Calculated properties

With a mean-field microkinetic model on RPBE//rev-vdW-DF2 (worse than guessing on published processes), we obtain for thermal ALD of Pt on Pt(111) using Pt(CH$_{3}$)$_{2}$(CO)$_{2}$ and O$_{2}$ (doses: 10 Pa for 2 s then 100 Pa for 10 s, with 5 s purges) (remark: this model missed its lab check; the model has no sink for the precursor's carbon, so any that stays limits growth; saturation is unsure, as dense layers rebuild the surface; self-limited growth) a net growth per cycle of platinum at a deposition temperature of 400 °C of 2.8 atoms/nm².